Calculated properties

At the r2SCAN+rVV10 level, tetragonal Ti3MoSi2 (P4/mmm, No. 123) shows a density of states within about 0.2 eV of the Fermi energy of 0.557 states/eV per atom.
According to PET-OMAD-S (machine-learned potential), hexagonal Zr2PtPdGe2 (P-6m2, No. 187) has a bulk modulus B_0 of 144 GPa.
According to GGA-PBEsol, BaPdTe2O6 (C2/c) has a speed of sound (shear waves, polycrystal) of 1.509 km s⁻¹ and a Debye temperature derived from elastic moduli of 193.6 K.
At the PBEsol+U+SOC level, rhombohedral Co2GaBiO6 (R3, No. 146) (remark: not the ground state) shows a magnetic moment of 0.52 μB per atom.
According to r²SCAN, orthorhombic Sn4PbS2Se3 (Imm2, No. 44) has a lowest zone-center optical phonon frequency (negative if imaginary) of -90.08 cm⁻¹.
At the PET-OMat-S (machine-learned potential) level, La2Cu2GeZn (P-6m2) shows a lowest zone-center optical phonon frequency (negative if imaginary) of 50.84 cm⁻¹.
At the PBEsol+SOC level, cubic MnIrCoGe (F-43m, No. 216) (under 3 GPa) shows a density of states within about 0.2 eV of the Fermi energy of 0.290 states/eV per atom, a maximum spin magnetic moment on a single atom of 3.270 μ_B and a max. abs. orbital moment on a single atom of 0.058 μ_B.
According to r2SCAN+rVV10, r-boron nitride (+2% strain applied along the [11-20] axis) has a unit-cell edge length a of 2.507 Å, a cell length c of 9.682 Å, a ρ_calc of 2.319 g/cm^3, an average nearest-neighbour interatomic distance of 1.445 Å, a distance from nitrogen to the closest atom in its first coordination shell of 1.445 Å and a maximum first-shell bond length around nitrogen of 1.462 Å. In the lab, unstrained BN (r-BN, R3m) shows a = 2.504, c = 10.01 Å. In the lab, unstrained BN (rhombohedral, R3m) shows a density of 2.25 g/cm³.
At the HSE level, Ga6P3AsSb2 (P3m1) shows a computed lowest direct bandgap of 0.339 eV.
At the HISS level, monoclinic Ca2AgAuP2 (C2/m, No. 12) (remark: doubtful) shows a computed band gap of 0.61 eV.
At the r²SCAN level, trigonal Li2LaAgI6 (P-3m1, No. 164) shows an electron effective mass m* of 3.94 m_0.
According to r²SCAN, cubic Mg6GeO8 (Fm-3m, No. 225) (biaxially strained by -3% in the (001) plane) has a lowest zone-center optical phonon frequency (negative if imaginary) of 212.1 cm⁻¹, an average κ_L at 300 K of 19.26 W/mK, a lattice thermal conductivity κ_⊥ (normal to c) at 300 K of 20.91 W/mK, a κ_L,c(300 K) of 15.97 W/mK and an orientation-averaged phonon thermal conductivity at 300 K for isotopically pure material of 19.94 W/mK.
At the GGA-PBEsol level, cubic RuPdGaAl (F-43m, No. 216) shows a lowest zone-center optical phonon frequency (negative if imaginary) of 171.9 cm⁻¹, an electron-phonon coupling constant λ of 0.247 and an electronic mean free path ℓ at 300 K of 20.11 nm.
At the rVV10 level, monoclinic Sn2TiTe6 (C2/m, No. 12) shows a unit-cell edge length a of 14.77 Å, a cell length b of 4.070 Å, a cell length c of 9.586 Å, a ρ_calc of 6.100 g/cm^3, an average nearest-neighbour interatomic distance of 2.904 Å and a conventional-cell β of 96.87 °.
According to r²SCAN, monoclinic BaC2N2Se2 (C2/c, No. 15) has a heat of formation of -0.48 eV/atom.
At the MACE-MPA-0 (machine-learned potential) level, orthorhombic HfSe2 (hafnium diselenide) (Pca21, No. 29) shows a mean atomic volume of 23.1 A^3/atom.